bilayer of GaSe-type In2SeTe (Se-In-In-Te from the bottom) on GaSe-type In2SeTe (Te-In-In-Se from the bottom) sliding from AbbA BaaB to AbbA CbbC stacking, bottom-up stacking notation, uppercase anions | DFT (LDA) (remark: not checked against measurements; the LDA lacks long-range dispersion) | interlayer binding energy (in AbbA CbbC stacking): 12.09 meV/Å²
wurtzite GaN (P63mc), Ag on Ga's site, charge +1, spin 3/2, about C3v symmetry, nucleus: Ga with 4 N at 1.94 to 1.95 Å, 6.1 Å from the atom with the most spin, mean of 6 alike | r2SCAN on HSE06 geometries | e²qQ/h for ⁶⁹Ga: 1.50 MHz | net spin within the atom's Voronoi cell: 0.000 electrons
amorphous In-Ga-O with In:Ga = 3:1, In atom (bonded to 5 O; to 6 O without the defect; 3.87 Å from the defect) at interstitial H (charge -1; as H on metal; nearest metals In at 1.8 Å, In at 2.0 Å, Ga at 2.9 Å, In at 3.1 Å and In at 3.3 Å) | HSE06 on r2SCAN geometries (remark: such values missed their lab check, which had only other elements; a learned potential made the glass; usually not the lowest form at this charge) | quadrupole coupling constant C_Q of ¹¹⁵In: -252 MHz
bare cubic TaN(100), distorted, C atom (bonded to 3 H and C; one of 4 alike) of intact adsorbed Zr(NEtMe)4, coverage 0.65 per nm² | r2SCAN ΔSCF on r2SCAN+rVV10 geometries (remark: not checked against measurements; the thin slab distorts; the surface is metastable, as it has a lower form; the slab is probably too thin, so it may be 0.4 eV off) | initial-state part of the C 1s shift (relative to C bonded to 3 H and C in gaseous Zr(NEtMe)4, after adding the adsorbate-free surface's work function): 0.93 eV
Cl-covered diamond(100) at 19.8 Cl atoms/nm², starting from the clean (2×1) symmetric-dimer surface, A = 1.01 nm² per surface cell | r2SCAN+rVV10 (remark: a rebuilt layer, which a real surface needn't reach; r2SCAN+rVV10's magnetism here may be an artefact; this method missed its lab check on level shifts) | vacuum-referenced VBM of the slab's upper half: -5.27 eV | LUMO energy of the top half of the slab with respect to the vacuum level: -4.47 eV
amorphous multicomponent oxide with In, Ga and Zn cations in a mole ratio of 2:1:3, O atom (bonded to 1 In and 2 Ga at 1.83 to 2.20 Å), quenched structure 3, no defects | LAK on r2SCAN geometries (remark: such values missed their lab check; a learned potential made the glass) | oxygen-17 quadrupolar coupling C_Q: 3.53 MHz
disilicon dinitride oxide (Si2N2O) (Cmc21, no. 36), Sb_Si, total spin moment of 1 μB in the -2 charge state and 0 μB in the -3 charge state, with a metastable structure in the -3 charge state | DFT (r2SCAN) (remark: one charge is never the lowest (negative U); the same atoms are lower as another defect) | configuration coordinate displacement ΔQ for the -2/-3 transition: 2.88 amu^½ Å | largest atom displacement on changing charge state, -2/-3: 0.44 angstrom
amorphous form of In2O3, In atom (with a share of the trapped electrons; neighbours O at 2.08, 2.08, 2.19 and 2.25 Å; nearest metal In at 2.88 Å; 1.7 Å from the defect) at an O vacancy (charge 0; the missing O was bonded to 4 In; nearest metals In at 1.7 Å, In at 2.2 Å, In at 2.3 Å, In at 2.6 Å and In at 3.8 Å) | DFT (r2SCAN) (remark: a learned potential made the glass; it may ionize in a larger cell; includes a lasting rearrangement of the glass) | s-electron gain inside the atomic sphere vs. the same atom with no defect: 0.07
CH2F2/monoclinic HfO2(-111) adsorption system, bare surface, coverage 0.76 × 10¹⁴ cm⁻², molecular state | r2SCAN+rVV10 | distortion energy of the surface on adsorption: 0.11 eV | adsorbate deformation energy: 0.04 eV | adsorbate-surface interaction energy E_int at the adsorbed geometry: -1.03 eV | non-local van der Waals contribution to the adsorption energy: -0.25 eV | zero-point energy change upon adsorption (ΔZPE): 0.05 eV | maximum harmonic frequency of the adsorbate: 3159 cm^-1
rearranged form of bare C54-TiSi2(001), after adsorbing 11.5 F per nm², reaction HF(g) → F(surface) + 1/2 H2(g), 1.57 nm² cell | RPBE//r2SCAN+rVV10 (remark: not checked against measurements; a rebuilt layer, which a real surface needn't reach) | coverage-averaged reaction energy, 0 → this coverage: -1.14 eV
interstitial N near the a-HfO2/a-In3GaZn2O8 interface, 0.6 Å into the amorphous In3GaZn2O8 from interface 2, bonded to 2 O at charge +3, bonded to 2 Hf + 1 In + 1 O at charge -1 | DFT (r2SCAN) (remark: one site in one model; includes a wider rearrangement of the stack; not converged with the cell's size; the same calculation in HSE06 missed its lab check) | effective U for charge state +2: 0.47 eV | effective U for charge state +1: -0.12 eV | effective U for charge state 0: 0.72 eV
amorphous GeSe2 network, one NH3 molecule, at the limiting aperture of a single model cell, centered 2 Å from the closest atom of the undeformed glass, with a nearest contact of 2.40 Å from diffusant H to network Se | r2SCAN on r2SCAN+rVV10 geometries (remark: not checked against measurements; a learned potential made the glass; a lower path may be missing; the top is approximate, as no saddle converged) | activation energy for permeation, from the gas phase to the top of the easiest path through the glass: 0.53 eV
corundum (aluminum oxide), Ag_i, total spin moment of 1 μB in the 0 charge state and 0 μB in the -1 charge state, with a metastable structure in the 0 charge state | DD-r2SCAN (remark: one charge is never the lowest (negative U); such barriers missed their lab check, and real ones can be far lower) | classical e⁻ capture barrier (CCD curve crossing, q_initial = 0): 0.19 eV | electron capture barrier from Marcus theory (initial charge state 0): 0.07 eV
NH2O⁻ attack on a GeH3-SiH3 cluster representing SiGe with Ge–Si bond rupture in aqueous medium, 3 extra explicit H2O, [etchant] = 1 M, direct route, no adduct | LC-ωPBE-D3(BJ)/SMD//B3LYP-D4 (remark: this method missed its lab check) | relative Gibbs energy of the pre-reactive complex (25 °C, separated reactants as zero): 28.4 kJ/mol | Gibbs free energy of the intermediate (bond cleaved, new group on the central atom) relative to the separated reactants at 25 °C: 116.6 kJ/mol | ΔG(separated reactants → TS2) at 25 °C (H transfer): 129.7 kJ/mol | ΔG(separated reactants → product complex) at 25 °C: 30.2 kJ/mol
gas-phase abstraction from Al(CH3)2Cl by atomic bromine to form Al(CH2)(CH3)Cl and HBr | CCSD(T)//ωB97X-D3(BJ) | enthalpy of reaction at 298 K: 45.6 kJ/mol
bare W(110), N atom (bonded to 2 C and Zr, and to W of the surface; one of 3 alike) of intact adsorbed Zr(NMe2)4, coverage 0.88 per nm² | RPBE ΔSCF on r2SCAN+rVV10 geometries (remark: its lab check passed, but had no case like this; at best metastable, as a reacted form is lower) | N 1s core-level binding energy (CLBE, Fermi-level reference, aligned to one measured peak): 398.66 eV
α-cristobalite SiO2(101) with 4.9 single silanols per nm², reaction O-AlMeCl* + N2H4 → O-AlCl(NHNH2)* + CH4 (co-reactant's ligand exchange; following O-H* + AlMe2Cl → O-AlMeCl* + CH4; the grafted Al is bonded to one O and one OH of the surface), 1.63 nm² cell | r2SCAN+rVV10 | lower limit on νi of the TS imaginary mode: 548 cm^-1
bare Cr2O3(01-12), reaction Cr(HCOO)2* + HCOOH(g) → Cr(HCOO)3* + H* (on O) at a top Cr atom (originally bonded to 5 O), 1.32 nm² cell | r2SCAN+rVV10 (remark: not checked against measurements; a state may be metastable; the last uptake includes an O atom's return to its site) | reaction energy for uptake of the ligand: -2.34 eV
silicon (Si), O_Si, total spin moment of 1 μB in the +1 charge state and 0 μB in the 0 charge state | DFT (r2SCAN) (remark: it has rearranged away from the named sites; a lower electronic state was found; one charge would lose its carrier to a band; such energies were too low in their lab check) | Eem^vert (e⁻ capture, initial q = +1): 0.63 eV | vertical absorption energy for exciting a valence band electron to the defect at charge +1: 0.14 eV
amorphous In-Ga-O with In:Ga = 1:5, Ga atom (bonded to 5 O; to 4 O without the defect; 3.94 Å from the defect) at interstitial H (charge +1; as a hydroxyl; nearest metals Ga at 2.4 Å, Ga at 2.6 Å, Ga at 2.9 Å, Ga at 2.9 Å and In at 3.1 Å) | DFT (r2SCAN) (remark: not checked against measurements; a learned potential made the glass; includes a lasting rearrangement of the glass; without the cell's charged background, about 0.2 eV higher per unit of positive charge; with the core hole its sign may differ) | initial-state ΔBE(Ga 1s) vs. the Ga mean in the defect-free film: 0.22 eV | defect-induced initial-state shift in the Ga 1s binding energy of the same atom: -0.17 eV
O3* dissociation to O2* + O* on O/Ir(111) with an initial coverage of 5.8 O atoms/nm², lateral cell area: 1.03 nm² | harmonic transition-state theory on RPBE//rev-vdW-DF2 (remark: any barrier to entering the layer is left out; no saddle was found on the path) | common logarithm of the reaction probability per surface collision from the gas phase at 300 °C, layer blocking not included: 0.0
Ti2CN (I41/amd, no. 141), O bound to the C vacancy, O coordinated by 6 Ti, one N_C antisite, vacancy formation included, O from H2O releasing H2, removed C referenced to elemental C | DFT (r2SCAN) (remark: not checked against measurements) | solution energy without ZPE correction: -1.18 eV | ZPE-corrected solution energy: -1.41 eV
monolayer WS2 capped with amorphous HfO2, S atom (bonded to 3 W at 2.36 to 2.37 Å; 3.2 Å from the defect's centre; 1.4 Å into the monolayer WS2 from the other interface) at an S vacancy (charge 0; 1.5 Å into the monolayer WS2 from the interface) in a stack | r2SCAN ΔSCF on HSE06+D3(BJ) geometries (remark: atoms' shifts narrowly missed their lab check; one small model of the interface) | S 2p core-level shift relative to the same atom in the defect-free structure: -0.10 eV
reaction AlF* + H* → Al* + HF* on Al/Ru-terminated RuAl(110) | RPBE//rev-vdW-DF2 (remark: the top lies below the separated reactants or products) | activation barrier with respect to the separately adsorbed reactants: 2.23 eV